Relaxed structures from a DFT study of an ordered monolayer of the sulfonic acid C6H6O3S (R-SO3H → RSO3* + H*, R = phenyl, H* on a surface anion) on bare α-Al2O3(1-102)

They can include metastable forms, forms that only their symmetry keeps from distorting, and reference structures, such as a clean host or a free molecule. Many lattices were held, and may come from another functional. Learned potentials proposed many of the starting structures, and made any amorphous part.

A slab (24 Al, 12 C, 12 H, 42 O and 2 S atoms), relaxed in rev-vdW-DF2 with the first 20 atoms held:
92
Lattice="-1.7554 6.7633 0 -6.6137 -2.2544 0 0 0 36" pbc="T T F"
O -4.201 0.615 1
O -2.243 2.468 1
O -6.427 4.723 1
O -1.772 5.124 1
Al -5.548 -0.554 1.405
Al -2.478 0.701 1.405
Al -6.663 2.955 1.405
Al -3.119 3.955 1.405
O -0.571 0.906 1.92
O -6.425 1.151 1.92
O -4.756 3.16 1.92
O -3.996 5.66 1.92
Al -4.635 1.457 2.686
Al -1.3 2.569 2.686
Al -5.485 4.824 2.686
Al -2.206 5.966 2.686
O -4.839 -0.501 3.135
O -2.823 1.323 3.135
O -7.008 3.577 3.135
O -2.41 4.008 3.135
O -5.309 1.718 4.429
O -0.709 2.154 4.424
O -4.894 4.409 4.424
O -2.88 6.226 4.429
Al -5.513 -0.2 4.821
Al -2.201 0.928 4.817
Al -6.386 3.183 4.817
Al -3.084 4.309 4.821
O -3.7 0.096 5.548
O -2.952 2.602 5.535
O -1.271 4.605 5.548
O -7.136 4.856 5.535
Al -4.444 1.763 6.257
Al -1.152 2.901 6.258
Al -5.336 5.156 6.258
Al -2.015 6.272 6.257
O -5.949 0.537 6.629
O -1.342 0.974 6.597
O -5.527 3.228 6.597
O -3.52 5.046 6.629
O -4.279 -1.371 7.976
O -3.847 1.395 7.955
O -1.85 3.138 7.976
O -8.032 3.649 7.955
Al -2.039 1.247 8.292
Al -6.223 3.502 8.292
Al -5.359 0.1 8.372
Al -2.929 4.609 8.372
O -6.897 -0.702 9.147
O -1.939 -0.427 9.064
O -6.124 1.828 9.063
O -4.468 3.807 9.147
Al -4.363 2.017 9.792
Al -1.018 3.272 9.801
Al -5.203 5.526 9.801
Al -1.934 6.526 9.792
O -4.469 0.202 10.027
O -2.04 4.711 10.027
O -2.532 2.102 10.212
O -6.717 4.357 10.212
H -2.42 1.655 11.085
H -6.605 3.912 11.087
O -0.731 0.099 11.587
O -6.926 0.921 11.588
O -4.915 2.354 11.587
O -4.497 5.429 11.587
S -1.926 -0.36 12.363
S -6.11 1.896 12.363
H -5.57 -0.906 12.698
H -3.132 3.604 12.694
O -2.649 0.81 12.828
O -6.832 3.066 12.827
C -5.347 -0.397 13.636
C -2.913 4.112 13.634
C -5.546 0.979 13.756
C -3.117 5.486 13.756
H -2.269 2.336 14.638
H -6.462 4.591 14.642
C -4.857 -1.097 14.737
C -2.424 3.411 14.735
C -5.27 1.665 14.939
C -2.847 6.171 14.942
H -1.26 0.483 15.006
H -5.433 2.742 15.001
C -4.571 -0.428 15.929
C -2.144 4.079 15.929
C -4.778 0.951 16.031
C -2.357 5.456 16.034
H -4.177 -0.984 16.784
H -1.751 3.522 16.784
H -4.552 1.477 16.962
H -2.136 5.98 16.967

A slab (24 Al, 12 C, 12 H, 42 O and 2 S atoms), relaxed in rev-vdW-DF2 with the first 20 atoms held:
92
Lattice="8.3691 -4.5089 0 2.4292 4.5089 0 0 0 36" pbc="T T F"
O 6.126 -2.041 1
O 1.942 0.214 1
O 6.597 0.615 1
O 2.412 2.869 1
Al 5.25 -0.554 1.405
Al 8.32 0.701 1.405
Al 1.066 1.7 1.405
Al 4.136 2.955 1.405
O 7.798 -3.603 1.92
O 3.613 -1.349 1.92
O 8.557 -1.103 1.92
O 4.373 1.151 1.92
Al 7.069 -1.94 2.686
Al 10.348 -0.797 2.686
Al 2.884 0.315 2.686
Al 6.163 1.457 2.686
O 5.96 -0.501 3.135
O 7.975 1.322 3.135
O 1.775 1.754 3.135
O 3.791 3.577 3.135
O 7.662 -2.358 4.43
O 9.676 -0.536 4.428
O 3.472 -0.104 4.425
O 5.487 1.721 4.426
Al 9.474 -2.45 4.824
Al 5.285 -0.206 4.816
Al 8.598 0.924 4.822
Al 4.41 3.182 4.817
O 5.413 -1.912 5.535
O 7.094 0.092 5.535
O 1.235 0.346 5.545
O 2.917 2.349 5.545
Al 6.355 1.761 6.241
Al 7.23 -1.616 6.258
Al 3.026 0.647 6.254
Al 2.168 4.02 6.27
O 7.013 -3.543 6.616
O 9.049 -1.721 6.626
O 2.851 -1.282 6.618
O 4.84 0.544 6.603
O 6.548 -1.337 7.933
O 2.372 0.894 7.988
O 6.917 1.332 7.961
O 2.777 3.624 7.965
Al 6.312 -3.271 8.347
Al 2.155 -0.998 8.321
Al 5.463 0.1 8.289
Al 1.29 2.367 8.376
O 8.152 -3.006 9.087
O 3.967 -0.656 9.148
O 8.849 -0.486 9.121
O 4.754 1.825 9.108
Al 7.379 -1.432 9.832
Al 10.617 -0.22 9.839
Al 3.203 1.039 9.803
Al 6.57 2.081 9.769
O 5.883 -2.485 10.017
O 6.368 0.134 10.129
O 2.198 2.473 10.082
O 1.707 -0.15 10.185
H 5.692 -0.051 10.815
H 1.775 -0.571 11.08
O 10.149 0.275 11.59
O 4.071 0.899 11.625
O 6.008 2.408 11.557
O 7.837 -1.771 11.672
S 4.81 1.993 12.344
S 7.396 -3.015 12.39
O 4.008 3.154 12.68
O 6.047 -3.01 12.899
H 1.703 2.512 12.91
H 5.454 -0.76 13.118
C 8.457 -3.122 13.802
C 5.43 1.294 13.835
C 1.354 1.965 13.789
C 5.693 -0.07 13.929
H 3.06 -1.262 14.77
C 7.97 -3.816 14.914
H 9.398 0.259 14.887
C 2.147 1.846 14.934
C 5.711 2.182 14.878
H 3.127 2.32 14.953
C 6.261 -0.555 15.108
H 6.469 -1.622 15.194
C 0.41 0.574 16.044
C 1.682 1.152 16.053
C 6.268 1.679 16.051
C 6.548 0.313 16.163
H 4.064 -2.149 16.875
H 0.042 0.026 16.915
H 2.316 1.07 16.941
H 6.994 -0.078 17.082

A slab (24 Al, 12 C, 12 H, 42 O and 2 S atoms), relaxed in rev-vdW-DF2 with the first 20 atoms held:
92
Lattice="4.1846 -2.2544 0 4.8583 9.0178 0 0 0 36" pbc="T T F"
O 1.942 0.214 1
O 2.412 2.869 1
O 4.371 4.723 1
O 4.842 7.378 1
Al 1.066 1.7 1.405
Al 4.136 2.955 1.405
Al 3.495 6.209 1.405
Al 6.565 7.464 1.405
O 3.613 -1.349 1.92
O 4.373 1.151 1.92
O 6.042 3.16 1.92
O 6.802 5.66 1.92
Al 2.884 0.315 2.686
Al 6.163 1.457 2.686
Al 5.314 4.824 2.686
Al 8.592 5.966 2.686
O 1.775 1.754 3.135
O 3.79 3.577 3.135
O 4.204 6.263 3.135
O 6.22 8.086 3.135
O 3.472 -0.106 4.43
O 5.49 1.722 4.425
O 5.901 4.403 4.43
O 7.919 6.23 4.425
Al 5.287 -0.199 4.817
Al 4.411 3.177 4.821
Al 7.716 4.31 4.817
Al 6.84 7.686 4.821
O 1.231 0.345 5.547
O 2.911 2.348 5.536
O 3.66 4.854 5.547
O 5.34 6.857 5.536
Al 3.032 0.64 6.257
Al 2.172 4.018 6.259
Al 5.461 5.149 6.257
Al 4.601 8.526 6.259
O 2.836 -1.292 6.63
O 4.851 0.543 6.598
O 5.264 3.217 6.63
O 7.28 5.051 6.598
O 2.394 0.929 7.953
O 2.747 3.568 7.979
O 4.823 5.439 7.954
O 5.176 8.077 7.979
Al 1.281 2.363 8.289
Al 3.71 6.873 8.29
Al 2.142 -1.033 8.369
Al 4.571 3.476 8.369
O 4.008 -0.729 9.072
O 6.437 3.78 9.072
O 4.734 1.749 9.161
O 7.164 6.258 9.161
Al 3.195 0.846 9.811
Al 2.399 4.334 9.824
Al 5.624 5.355 9.81
Al 4.828 8.843 9.823
O 1.739 -0.245 10.028
O 4.168 4.264 10.028
O 2.212 2.409 10.198
O 4.641 6.918 10.198
H 1.518 2.259 10.877
H 3.947 6.769 10.878
O 3.719 -1.969 11.615
O 3.839 0.475 11.602
O 6.147 2.54 11.615
O 6.27 4.984 11.601
S 3.415 -0.737 12.407
S 5.844 3.772 12.407
H 1.914 2.721 12.841
H 4.344 7.23 12.846
O 2.08 -0.73 12.938
O 4.509 3.78 12.936
C 1.592 2.161 13.72
C 4.019 6.671 13.724
C 4.53 -0.717 13.787
C 6.958 3.792 13.788
C 2.445 2.083 14.82
H 3.418 2.571 14.753
C 4.869 6.595 14.827
H 5.841 7.084 14.763
C 4.117 -1.384 14.942
C 6.542 3.123 14.941
H 5.56 2.651 14.974
H 7.992 7.163 14.977
C 0.792 0.805 16.037
C 2.053 1.404 15.974
C 3.214 5.314 16.039
C 4.474 5.916 15.98
H 2.734 1.338 16.827
H 5.151 5.853 16.836
H 0.475 0.274 16.939
H 2.896 4.782 16.94

A slab (36 Al, 12 C, 12 H, 60 O and 2 S atoms), relaxed in rev-vdW-DF2 with the first 30 atoms held:
122
Lattice="12.5537 -6.7633 0 2.4292 4.5089 0 0 0 36" pbc="T T F"
O 10.311 -4.295 1
O 6.126 -2.041 1
O 10.781 -1.64 1
O 1.942 0.214 1
O 6.597 0.615 1
O 2.412 2.869 1
Al 9.435 -2.809 1.405
Al 12.505 -1.554 1.405
Al 5.251 -0.554 1.405
Al 8.32 0.701 1.405
Al 1.066 1.7 1.405
Al 4.136 2.955 1.405
O 11.982 -5.858 1.92
O 7.798 -3.603 1.92
O 12.742 -3.358 1.92
O 3.613 -1.349 1.92
O 8.558 -1.104 1.92
O 4.373 1.151 1.92
Al 11.253 -4.194 2.686
Al 14.532 -3.052 2.686
Al 7.069 -1.94 2.686
Al 10.348 -0.797 2.686
Al 2.884 0.315 2.686
Al 6.163 1.457 2.686
O 10.144 -2.755 3.135
O 12.16 -0.932 3.135
O 5.96 -0.501 3.135
O 7.975 1.322 3.135
O 1.775 1.754 3.135
O 3.791 3.577 3.135
O 11.838 -4.608 4.421
O 13.852 -2.788 4.423
O 7.66 -2.353 4.43
O 9.672 -0.539 4.433
O 3.481 -0.11 4.431
O 5.492 1.716 4.435
Al 13.646 -4.711 4.818
Al 9.472 -2.454 4.821
Al 12.779 -1.323 4.816
Al 5.292 -0.206 4.822
Al 8.604 0.925 4.817
Al 4.402 3.178 4.82
O 9.596 -4.16 5.539
O 5.424 -1.909 5.549
O 1.228 0.339 5.516
O 2.908 2.342 5.525
O 11.277 -2.157 5.552
O 7.104 0.094 5.553
Al 14.714 -2.743 6.233
Al 3.032 0.637 6.236
Al 6.346 1.767 6.246
Al 11.393 -3.863 6.264
Al 7.226 -1.607 6.267
Al 10.55 -0.504 6.274
O 11.203 -5.787 6.595
O 13.204 -3.966 6.61
O 7.044 -3.537 6.601
O 2.832 -1.291 6.625
O 4.859 0.529 6.634
O 9.034 -1.713 6.652
O 2.341 0.922 7.904
O 6.989 1.367 7.938
O 2.735 3.64 7.915
O 10.705 -3.624 7.985
O 6.53 -1.381 8.015
O 11.136 -0.864 7.982
Al 10.534 -5.515 8.309
Al 6.392 -3.292 8.289
Al 2.075 -0.999 8.344
Al 13.801 -4.358 8.353
Al 9.641 -2.162 8.4
Al 5.434 0.08 8.369
O 12.285 -5.196 9.147
O 13.067 -2.675 9.087
O 3.94 -0.725 9.129
O 8.863 -0.433 9.105
O 4.673 1.786 9.1
O 8.084 -2.969 9.192
Al 6.486 2.007 9.617
Al 3.047 0.97 9.656
Al 11.583 -3.501 9.848
Al 2.366 4.286 9.827
Al 7.344 -1.227 9.852
Al 10.636 -0.26 9.859
O 2.16 2.452 10.014
O 10.528 -2.077 10.062
O 1.725 -0.217 10.072
O 6.334 0.255 10.068
O 10.054 -4.699 10.242
O 5.787 -2.358 10.289
H 10.327 -5.342 10.935
H 5.879 -2.821 11.157
O 12.277 -3.635 11.635
O 14.22 -2.124 11.579
O 8.043 -1.357 11.599
O 10.048 0.08 11.638
H 3.684 3.064 11.983
S 13.396 -3.048 12.438
S 8.844 -0.388 12.403
H 9.522 -3.148 12.574
C 3.223 2.285 12.595
H 5.02 1.086 12.729
O 8.092 0.766 12.865
C 3.967 1.177 13.015
C 1.874 2.364 12.957
C 9.667 -2.706 13.56
O 12.926 -2.361 13.616
C 9.408 -1.348 13.763
C 3.373 0.187 13.807
C 1.275 1.396 13.766
H 12.775 -5.287 14.041
H 3.96 -0.68 14.122
C 2.038 0.309 14.196
H 10.288 -4.54 14.497
C 10.1 -3.472 14.64
H 1.574 -0.457 14.822
C 9.589 -0.73 15.002
H 9.376 0.333 15.124
C 10.285 -2.874 15.888
C 10.038 -1.51 16.069
H 10.631 -3.477 16.731
H 10.188 -1.048 17.046

A slab (36 Al, 12 C, 12 H, 60 O and 2 S atoms), relaxed in rev-vdW-DF2 with the first 30 atoms held:
122
Lattice="-5.94 9.0178 0 -6.6137 -2.2544 0 0 0 36" pbc="T T F"
O -4.201 0.615 1
O -2.243 2.468 1
O -8.386 2.869 1
O -6.427 4.723 1
O -10.612 6.977 1
O -5.957 7.378 1
Al -5.548 -0.554 1.405
Al -2.478 0.701 1.405
Al -6.662 2.955 1.405
Al -3.119 3.955 1.405
Al -10.847 5.209 1.405
Al -7.303 6.209 1.405
O -7.185 -1.349 1.92
O -6.425 1.151 1.92
O -4.756 3.16 1.92
O -8.941 5.415 1.92
O -3.996 5.66 1.92
O -8.181 7.914 1.92
Al -7.914 0.315 2.686
Al -4.635 1.457 2.686
Al -8.82 3.712 2.686
Al -5.485 4.824 2.686
Al -9.669 7.078 2.686
Al -6.391 8.221 2.686
O -4.839 -0.501 3.135
O -2.823 1.323 3.135
O -9.023 1.754 3.135
O -7.008 3.577 3.135
O -11.192 5.831 3.135
O -6.594 6.263 3.135
O -7.327 -0.112 4.426
O -5.307 1.721 4.421
O -9.496 3.985 4.43
O -4.892 4.41 4.43
O -9.082 6.661 4.436
O -7.066 8.478 4.431
Al -5.513 -0.194 4.814
Al -2.204 0.919 4.82
Al -6.383 3.179 4.821
Al -3.081 4.308 4.821
Al -10.58 5.439 4.822
Al -7.262 6.562 4.82
O -3.704 0.093 5.538
O -7.886 2.346 5.517
O -2.955 2.592 5.535
O -7.132 4.859 5.539
O -5.457 6.865 5.553
O -11.328 7.111 5.551
Al -7.774 0.638 6.236
Al -8.632 4.021 6.236
Al -9.522 7.406 6.247
Al -4.433 1.763 6.263
Al -5.322 5.15 6.264
Al -6.206 8.531 6.27
O -5.958 0.554 6.585
O -1.352 0.958 6.633
O -5.523 3.219 6.62
O -3.503 5.048 6.615
O -9.718 5.49 6.644
O -7.708 7.305 6.626
O -4.263 -1.3 7.943
O -8.408 0.9 7.919
O -7.999 3.611 7.902
O -3.876 1.297 7.993
O -5.961 5.459 7.96
O -5.627 8.1 8.01
Al -5.404 0.167 8.283
Al -9.477 2.324 8.342
Al -7.076 6.871 8.321
Al -2.043 1.274 8.388
Al -6.191 3.473 8.366
Al -10.431 5.717 8.374
O -4.392 3.775 9.048
O -6.804 -0.702 9.106
O -10.245 4.048 9.121
O -1.884 -0.499 9.17
O -6.044 1.749 9.176
O -8.545 6.052 9.154
Al -9.418 7.679 9.623
Al -8.371 4.215 9.658
Al -5.128 5.365 9.791
Al -5.965 8.876 9.833
Al -7.672 0.941 9.886
Al -4.234 2.107 9.88
O -8.593 2.456 10.045
O -2.47 2.035 10.052
O -6.641 4.325 10.051
O -10.789 6.568 10.076
O -6.118 6.946 10.218
O -4.309 0.168 10.311
H -6.682 6.728 10.989
H -4.823 -0.03 11.127
O -4.376 5.077 11.492
O -0.601 0.327 11.595
O -6.988 0.544 11.628
O -4.844 2.656 11.633
S -6.825 -0.729 12.4
S -4.703 3.929 12.404
H -7.429 2.67 12.571
H -2.768 0.223 12.817
O -5.469 -0.8 12.916
C -7.446 3.687 12.964
C -6.281 4.443 13.042
H -9.567 3.698 13.265
C -8.656 4.286 13.336
O -3.767 3.838 13.494
C -6.297 5.763 13.519
H -5.373 6.342 13.574
C -2.531 0.83 13.692
C -1.354 1.577 13.735
C -8.696 5.614 13.765
C -7.51 6.346 13.879
H -9.653 6.085 14.007
H -7.527 7.378 14.238
C -7.657 0.153 14.816
H -4.313 0.294 14.757
H -6.74 0.746 14.812
C -3.397 0.886 14.784
C -3.094 1.695 15.879
C -1.928 2.466 15.889
H -8.319 0.862 16.737
H -3.779 1.741 16.727

A slab (36 Al, 12 C, 12 H, 60 O and 2 S atoms), relaxed in rev-vdW-DF2 with the first 30 atoms held:
122
Lattice="12.5537 -6.7633 0 2.4292 4.5089 0 0 0 36" pbc="T T F"
O 10.311 -4.295 1
O 6.126 -2.041 1
O 10.781 -1.64 1
O 1.942 0.214 1
O 6.597 0.615 1
O 2.412 2.869 1
Al 9.435 -2.809 1.405
Al 12.505 -1.554 1.405
Al 5.251 -0.554 1.405
Al 8.32 0.701 1.405
Al 1.066 1.7 1.405
Al 4.136 2.955 1.405
O 11.982 -5.858 1.92
O 7.798 -3.603 1.92
O 12.742 -3.358 1.92
O 3.613 -1.349 1.92
O 8.558 -1.104 1.92
O 4.373 1.151 1.92
Al 11.253 -4.194 2.686
Al 14.532 -3.052 2.686
Al 7.069 -1.94 2.686
Al 10.348 -0.797 2.686
Al 2.884 0.315 2.686
Al 6.163 1.457 2.686
O 10.144 -2.755 3.135
O 12.16 -0.932 3.135
O 5.96 -0.501 3.135
O 7.975 1.322 3.135
O 1.775 1.754 3.135
O 3.791 3.577 3.135
O 11.838 -4.608 4.421
O 13.853 -2.788 4.423
O 7.66 -2.354 4.429
O 9.672 -0.539 4.432
O 3.481 -0.11 4.43
O 5.492 1.716 4.435
Al 13.646 -4.711 4.819
Al 9.472 -2.454 4.821
Al 12.78 -1.324 4.817
Al 5.292 -0.206 4.821
Al 8.604 0.925 4.817
Al 4.401 3.178 4.82
O 9.598 -4.16 5.538
O 5.424 -1.909 5.547
O 1.227 0.338 5.518
O 2.908 2.342 5.525
O 11.278 -2.157 5.55
O 7.104 0.094 5.552
Al 14.713 -2.745 6.237
Al 3.032 0.637 6.234
Al 6.346 1.768 6.245
Al 11.394 -3.863 6.264
Al 7.227 -1.607 6.265
Al 10.551 -0.503 6.273
O 11.205 -5.788 6.596
O 13.205 -3.967 6.61
O 7.045 -3.537 6.6
O 9.035 -1.713 6.65
O 2.831 -1.289 6.625
O 4.859 0.529 6.632
O 2.338 0.924 7.902
O 6.99 1.368 7.935
O 2.734 3.633 7.921
O 10.707 -3.623 7.982
O 6.532 -1.381 8.011
O 11.137 -0.864 7.979
Al 10.535 -5.518 8.311
Al 6.392 -3.29 8.29
Al 2.074 -0.998 8.345
Al 13.801 -4.359 8.359
Al 9.641 -2.159 8.399
Al 5.439 0.078 8.365
O 12.288 -5.2 9.146
O 13.068 -2.685 9.082
O 3.94 -0.723 9.125
O 8.864 -0.431 9.105
O 4.676 1.787 9.091
O 8.085 -2.966 9.191
Al 3.056 0.973 9.64
Al 6.486 2.006 9.616
Al 11.575 -3.501 9.833
Al 2.365 4.273 9.84
Al 7.345 -1.227 9.854
Al 10.637 -0.257 9.858
O 2.177 2.448 10.042
O 10.532 -2.074 10.06
O 1.727 -0.209 10.073
O 6.334 0.253 10.062
O 10.053 -4.691 10.224
O 5.788 -2.358 10.283
H 10.338 -5.31 10.933
H 5.866 -2.811 11.161
O 14.142 -2.048 11.537
O 12.288 -3.662 11.63
O 8.05 -1.353 11.602
O 10.063 0.074 11.642
H 1.33 1.101 12.041
S 13.233 -2.848 12.444
S 8.841 -0.366 12.395
H 9.471 -3.14 12.692
O 8.089 0.804 12.814
C 1.904 1.481 12.882
H 2.979 -0.357 13.198
C 1.731 2.794 13.318
O 12.605 -1.959 13.388
C 2.837 0.674 13.534
C 9.623 -2.65 13.655
C 9.376 -1.283 13.796
C 2.447 3.31 14.403
C 3.577 1.179 14.606
H 10.253 -4.438 14.662
H 14.842 -2.422 14.726
C 10.065 -3.367 14.765
C 9.57 -0.611 15.005
C 3.373 2.49 15.046
H 4.316 0.546 15.102
H 9.368 0.459 15.078
H 3.948 2.884 15.887
C 10.261 -2.713 15.984
C 10.019 -1.342 16.104
H 10.611 -3.279 16.852
H 10.179 -0.835 17.058
